First-principles data

compound	symmetry	system	method	remark	result
I4/mmm Ca2ZnN2(001) on F-43m AlAs(100)	-	-	r2SCAN+rVV10	-	ideal work of separation 1.51 J/m^2; smallest cross-interface atomic separation 1.83 angstrom; interface dipole potential -3.30 eV
film of CaO(100) on BaZrN₂(001)	-	-	r2SCAN+rVV10 with HSE06 band edges	-	ΔEv (CaO relative to BaZrN₂) -1.90 eV; ΔEc (CaO relative to BaZrN₂) 1.42 eV
vertical MoSe₂/PdSe₂ heterostructure of monolayers	-	-	HSE06 with r2SCAN's spin-orbit shift	-	calculated band gap Eg of PdSe₂ 2.25 eV; calculated band gap Eg of MoSe₂ 1.79 eV
LaS(100)/TbHg(100)	-	-	r2SCAN+rVV10	-	ideal work of separation 1.48 J/m^2; smallest cross-interface atomic separation 2.76 angstrom; ΔΦ (LaS relative to TbHg) -1.33 eV
TiN(100)/CaSe(100) Schottky contact	-	-	r2SCAN+rVV10 with HSE06 band edges	this method failed a lab check: a barrier's change between two metals on one substrate	ΦBn 0.216 eV; ΦBp 2.63 eV
YGe(010)/K₂O(111)	-	-	r2SCAN+rVV10	this method failed a lab check: work of separation	ideal work of separation 0.942 J/m^2
Bi₃Se₄(0001)/MoO₃(100) Schottky contact	-	-	r2SCAN+rVV10 with HSE06 band edges	this method failed a lab check: a barrier's change between two metals on one substrate	ΦBn 0.286 eV; ΦBp 2.92 eV
CuGaSe₂(110)/LaGaO₃(100)	-	-	r2SCAN+rVV10	-	ideal work of separation 1.22 J/m^2; smallest cross-interface atomic separation 1.89 angstrom; interface dipole potential 1.29 eV
FeNi(001)/KTaO₃(100)	-	-	r2SCAN+rVV10	this method failed a lab check: work of separation	ideal work of separation 0.618 J/m^2
Fm-3m CaF2(110) on Pca21 Bi2MoO6(120)	-	-	r2SCAN+rVV10	-	ideal work of separation 0.704 J/m^2; smallest cross-interface atomic separation 2.05 angstrom; interface dipole potential -1.38 eV
NaCl(100)/Si(100)	-	-	r2SCAN+rVV10	-	ideal work of separation 0.325 J/m^2; smallest cross-interface atomic separation 2.88 angstrom; interface dipole potential -1.77 eV
YCo2Si2	I4/mmm	partner: Mg(0001), face: (1 1 0)	r2SCAN+rVV10	-	DFT (r2SCAN+rVV10) work of adhesion to the magnesium (0001) surface 3.19 J/m^2; adhesion-to-cohesion ratio for contact with magnesium (0001) at the r²SCAN-rVV10 level 2.25
Ni₃N(10-11)/SnO₂(101)	-	-	r2SCAN+rVV10	-	smallest cross-interface atomic separation 1.81 angstrom; interface dipole potential -1.40 eV
Ca/Ga₂AsSb(001) interface	-	-	r2SCAN with HSE06 band edges	this method failed a lab check: a barrier's change between two contacts on one III–V crystal; this method failed a lab check: a barrier's change between two nitrides or other such compounds on Si or Ge	ΦBn -0.0972 eV; ΦBp 0.509 eV
YAlO₃(110)/rhombohedral Ga₂O₃(0001)	-	-	r2SCAN+rVV10	-	ideal work of separation 2.02 J/m^2; smallest cross-interface atomic separation 1.87 angstrom; interface dipole potential -1.77 eV
Au(111)/rhombohedral perovskite-structured LaAlO₃(10−10) interface	-	-	r2SCAN+rVV10	this method failed a lab check: a work of adhesion's change between two substrates	ideal work of separation 0.790 J/m^2; work of adhesion (capped at twice the metal surface energy) 0.785 J/m^2; wetting angle θ 111 deg